Simulation summary

- MoCuF<sub>5</sub> (C2/c): hybrid DFT (HSE06) mean atomic volume 14.2 Å³ per atom
- La<sub>3</sub>Si<sub>3</sub>Sb (C2/m): DFT (r2SCAN) (remark: the magnetic order is undecided) maximum magnetic moment on an individual atom 0.06 μB, volume magnetization μ<sub>0M</sub> 0.02 T, magnitude of the spin polarisation of the Fermi-level density of states 4 %
- Zr<sub>2</sub>CuN<sub>3</sub> (P2/c): DFT (r2SCAN) mean atomic volume 13.0 Å³ per atom
- GeTcO4 (Pmn21), (011) surface: DFT (r2SCAN) (remark: may be polar) surface energy 1.49 J/m2
- TiGeO<sub>4</sub> (Cmmm): DFT (r2SCAN) orientationally averaged coefficient of linear thermal expansion α<sub>L</sub> at 300 K from fully quasiharmonic r²SCAN calculations 6.6 ppm/°C, proportion of the positive part of the thermal expansion coefficient α at 300 K cancelled by phonons with Grüneisen parameter γ < 0, from the r2SCAN functional 2 %
- WV<sub>8</sub>Ge (C2/m): DFT (r2SCAN) mean atomic volume 13.6 Å³ per atom
- La<sub>2</sub>Sr<sub>2</sub>O<sub>5</sub> (C2/m): DFT (r2SCAN) mean atomic volume 17.7 Å³ per atom
- ordered CrSn<sub>0.5</sub>Ge<sub>0.5</sub> (P2<sub>1</sub>/m): DFT (r2SCAN) density 6.90 g/cm^3, formation energy ΔE<sub>cp</sub> relative to the most competing phases 80 meV/atom, cohesive energy per atom 3.46 eV atom⁻¹, D(E<sub>F</sub>) 0.35 per eV per atom